Computed values

Within r²SCAN+rVV10 with HSE06 band edges, a film of Pnnm CuSe2(101) on Fm-3m NaCl(100) (remark: this method failed a lab check: a barrier's change between two metals on one substrate) is found to have an electron barrier of 4.26 eV and a hole barrier of 2.43 eV. a film of Fm-3m Co2MnSi(110) on P42/mnm ZnF2(100) was studied in r²SCAN+rVV10 with HSE06 band edges (remark: this method failed a lab check: a barrier's change between two metals on one substrate), where its electron barrier equals 1.93 eV and its hole barrier equals 4.22 eV. a film of P42/mnm IrO2(110) on P42/mnm SnO2(100) was studied in r²SCAN+rVV10 with HSE06 band edges (remark: this method failed a lab check: a barrier's change between two metals on one substrate), where its electron barrier equals 0.359 eV and its hole barrier equals 2.49 eV. Within r²SCAN+rVV10 with HSE06 band edges, a film of P63/mmc Tm(10-11) on Fm-3m Cs2GeF6(110), coincidence cell 2 (remark: this method failed a lab check: a barrier's change between two metals on one substrate; 4f levels left out) is found to have an electron barrier of 0.547 eV and a hole barrier of 8.25 eV. Within r²SCAN+rVV10 with HSE06 band edges, the Y2O3(110) (bixbyite type)–Mo(110) interface is found to have an electron barrier of 2.00 eV. Fm-3m Pt(111) on P-3m1 MgI2(0001) was studied in r²SCAN+rVV10 with HSE06 band edges (remark: this method failed a lab check: a barrier's change between two metals on one substrate), where its electron barrier equals 1.98 eV and its hole barrier equals 2.15 eV. a film of Fm-3m Au(100) on C2/m Ga2O3(100) was studied in r²SCAN+rVV10 with HSE06 band edges (remark: this method failed a lab check: a barrier's change between two metals on one substrate), where its electron barrier equals 0.375 eV and its hole barrier equals 3.79 eV. Experimentally, Au on Ga2O3 (β) has a Schottky barrier for electrons of 1.71 eV (single crystal, (010) face, 300 K, inhomogeneous barrier, methods disagree, internal photoemission). a film of Fm-3m Al(111) on Pmc21 AlGaN2(110) [wurtzite (10-10)], coincidence cell 2 was studied in r²SCAN+rVV10 with HSE06 band edges (remark: this method failed a lab check: a barrier's change between two metals on one substrate), where its electron barrier equals 1.63 eV and its hole barrier equals 2.76 eV.